First-principles data

orthorhombic TiNiSi, (001) surface plane, film thickness 10.4 Å by DFT-PBEsol → mean distance to the nearest neighbour 2.372 Å, distance between the film's outermost nuclei 9.172 Å, shortest distance between two atoms 2.248 Å
orthorhombic SnSi7 [Amm2], Bi_Sn defect, 1-in-4 replacement by DFT (LDA) → substitution energy 0.96 eV
orthorhombic Mg3SSeTe [Imm2], Cl_S defect, 1-in-5 replacement by DFT-r2SCAN → substitution energy 1.72 eV
PbSiGe2 [P3m1] by MACE-MPA-0 (machine-learned potential) → volume 26.9 Å³/atom